Calculated properties

Ti₆NbZn₅ [Cmmm]
functional: r2SCAN
bulk modulus K: 122 GPa

VNi₁₂Sn₃ [P4/mmm]
functional: r2SCAN
bulk modulus K: 197 GPa

Y4ZnGa3 [Pmm2]
functional: r2SCAN
bulk modulus K: 69 GPa

SrMn₄O₈ [C2/m]
functional: r2SCAN+U
bulk modulus K: 83 GPa

K₃Na₃Nb₈O₁₅(PO₄)₅ [R32]
functional: r2SCAN
bulk modulus K: 104 GPa

Sc₃AuAl₃Sn₂ [P-62m]
functional: r2SCAN
bulk modulus K: 88 GPa

YScAu₄Al₂ [R-3m]
functional: r2SCAN
bulk modulus K: 106 GPa

Sr2PdGa [R3m]
functional: r2SCAN+rVV10
bulk modulus K: 23 GPa